Calculated properties

crystal & system & method & remark & log10 of the uptake rate on W(110) over that on Si3N4 (150 °C) & log10 of the uptake rate on W(110) over that on Si3N4 (250 °C) & log10 of the uptake rate on W(110) over that on Si3N4 (350 °C) \\
\hline
uncovered W(110) vs. NH2/NH-terminated amorphous Si3N4 (4.3 and 4.3 per nm² respectively) & initial uptake of tetrakis(dimethylamido)hafnium after the inhibitor (diethylamino)trimethylsilane (100 Pa; a full layer wherever it stays), precursor at 10 Pa & transition-state theory on optB88-vdW//r2SCAN+rVV10 (no better than guessing on published processes) & r2SCAN+rVV10 missed its lab check on sticking probabilities; first steps on ideal surfaces, not a film's selectivity; one patch of a glass that a learned potential made; the slab has a lower form; this approach missed its lab check on selectivity; uptake on W(110) may be too high & -14.4 & -12.0 & -10.1 \\